MS2 run on silicon disulfide (SiS₂) (No. 137) finished: mh* (harmonic average over directions) = 0.951 m₀
HSE06 run on H6AlO4I (C2/c), Te substituting for I, 1 in 4 finished: calculated largest energy gap near the Fermi level = 2.853 eV, calculated HOMO-LUMO gap = 1.445 eV, net spin magnetization integrated over the cell = 1 Bohr magnetons, maximum spin magnetic moment on a single atom = 0.452 Bohr magnetons
PBEsol run on TlHfS₂F (No. 11), (100) facet, 15.0 Å film finished: conduction band minimum below the vacuum level = 4.76 eV
HSE06 run on CaAgCuSi₂, (100) surface slab, about 8 Å thick, with Pd for the outermost Ag finished: electron work function = 4.11 eV
PBEsol run on diplatinum silicide (Pt₂Si) (No. 139), niobium substitutional on silicon (Nb_Si), 1 in 8 finished: unit cell dimension a = 3.929 Å, unit-cell parameter c = 6.114 Å, mean dopant-site bond length (CN = 8) = 2.590 Å, volume change per atom = 2.874 %
r2SCAN+SOC run on Pt₅Zn (No. 123), palladium substitutional on platinum (Pd_Pt) (site 2 of 3), 1 in 20 finished: mean density of states in a window of roughly ±0.4 eV centred on EF = 0.964 states/eV per atom
r2SCAN+D3(BJ)-ATM+SOC run on ZrPd₂Si₂ (No. 36), (010) facet, 5.6 Å film finished: electron work function = 4.19 eV
r2SCAN run on Ta₄GaGeC₂ (No. 187), (112̄0) facet, 7.9 Å film finished: surface energy γ = 2.53 J/m2
rev-vdW-DF2 run on In2AlTeSe2 (Cm) finished: conduction-band effective mass = 0.10 m₀
HSE06 run on ordered LiCl₀.₇₅Br₀.₂₅ (No. 221), mercury substitutional on lithium (Hg_Li) (next to 6 Cl), 1 in 16 finished: calculated largest energy gap near the Fermi level = 3.004 eV, calculated HOMO-LUMO gap = 1.029 eV, net spin magnetization integrated over the cell = 1 Bohr magnetons, maximum spin magnetic moment on a single atom = 0.458 Bohr magnetons
r2SCAN run on NaAuSe₂ (No. 14), neutral gold vacancy (V_Au), 32-atom cell, from the pure elements finished: formation energy = 2.02 eV
HSE12s+SOC run on BaYB₁₂ (No. 123), gallium substitutional on boron (Ga_B) (site 1 of 3), 1 in 24 finished: mean density of states in a window of roughly ±0.4 eV centred on EF = 0.067 states/eV per atom
r2SCAN run on W3VS4Se4 (P3m1), neutral Se vacancy (site 3 of 4), 36-atom cell finished: mean density of states in a window of roughly ±0.4 eV centred on EF = 0.108 states/eV per atom, spin polarisation in the vicinity of the Fermi level = -42.10 %, net spin magnetization integrated over the cell = 2.84 Bohr magnetons, maximum spin magnetic moment on a single atom = 0.961 Bohr magnetons
HSE06 run on Ba₅Zn₄Ga (No. 123), (110) facet, 11.3 Å film finished: mean density of states in a window of roughly ±0.2 eV centred on EF = 0.709 states/eV per atom
RS-DDH run on δ′-strontium metasilicate, hydrogen substitutional on oxygen (H_O) (site 3 of 6), 1 in 24 finished: calculated HOMO-LUMO gap = 4.203 eV, net spin magnetization integrated over the cell = 1 Bohr magnetons, maximum spin magnetic moment on a single atom = 0.204 Bohr magnetons
r2SCAN run on Hf2Co6B, (111) film, about 9 Å thick (on the ordered crystal's own axes), with Ir for the outermost Co finished: mean density of states in a window of roughly ±0.2 eV centred on EF = 0.611 states/eV per atom, spin polarisation in the vicinity of the Fermi level = -36.58 %, maximum spin magnetic moment on a single atom = 1.083 Bohr magnetons
HISS run on Sc₃Ru₂Al (No. 123) finished: calculated E_gap = 0.00 eV
r2SCAN+D4 run on BiSbSe2Te (R3m), sheet, 1 layer finished: conduction band minimum below the vacuum level = 4.65 eV
PBEsol run on MgPd2Cu, (110) film, about 11 Å thick finished: mean density of states in a window of roughly ±0.2 eV centred on EF = 0.267 states/eV per atom
N12 run on V₃Cr₄ (No. 148), tantalum substitutional on vanadium (Ta_V), 1 in 12 (remark: doubtful: it includes the strain energy of another functional's geometry) finished: substitution energy E_sub = 0.45 eV
TM run on iron dinitride (FeN₂) (No. 58), (010) facet, 9.1 Å film finished: mean density of states in a window of roughly ±0.2 eV centred on EF = 0.557 states/eV per atom, spin polarisation in the vicinity of the Fermi level = -14.51 %, maximum spin magnetic moment on a single atom = 1.349 Bohr magnetons
r2SCAN run on Sr₂Bi₂O₂Te₃ (No. 12) finished: unit cell dimension a = 14.43 Å, lattice parameter b = 4.298 Å, unit-cell parameter c = 9.746 Å, volumetric mass density = 6.496 g/cm3, nearest-neighbor distance averaged over all atoms = 2.530 Å, ∠(a, c) of the conventional cell = 121.5 °
r2SCAN run on InGa2N2As (Imm2), neutral Ga vacancy (next to 4 N), 30-atom cell finished: mean outward relaxation of the nearest neighbours around the defect = 0.291 Å, greatest distance moved by any host atom = 1.265 Å
HSE06 run on V₂NiCu (No. 123), (110) facet, 3.5 Å film finished: mean density of states in a window of roughly ±0.2 eV centred on EF = 0.789 states/eV per atom
r2SCAN run on BaSrAu4 (P6/mmm), (11-20) surface, 4.8 Å film (remark: doubtful) finished: electron work function = 4.19 eV
HSE06 run on HfAg3 (P4/nmm), (100) surface, 6.4 Å film (remark: doubtful: it includes the strain energy of another functional's geometry) finished: surface energy γ = 1.32 J/m2
LDA run on NbVO₅ (No. 62), indium substitutional on vanadium (In_V), 1 in 4 finished: maximum spin magnetic moment on a single atom = 0.382 Bohr magnetons
HSE06 run on ordered W₀.₂₅Mo₀.₇₅C (No. 31), neutral molybdenum vacancy (V_Mo) (site 3 of 3), 32-atom cell finished: mean density of states in a window of roughly ±0.4 eV centred on EF = 0.175 states/eV per atom
PBEsol run on Mg2RhGa (P63/mmc), Al substituting for Ga, 1 in 8 finished: mean density of states in a window of roughly ±0.4 eV centred on EF = 0.517 states/eV per atom
PBEsol run on CaLaCuTe₃ (No. 11), (010) facet, 4.3 Å film finished: surface energy γ = 0.45 J/m2
r2SCAN run on CsICl₆ (No. 166), (112̄0) facet, 5.0 Å film finished: calculated E_gap = 2.38 eV
r2SCAN run on La₆Ag₅Al (No. 65), (100) facet, 7.9 Å film finished: nearest-neighbor distance averaged over all atoms = 3.191 Å, vertical distance between the film's topmost and bottommost nuclei = 5.626 Å, shortest interatomic distance = 3.110 Å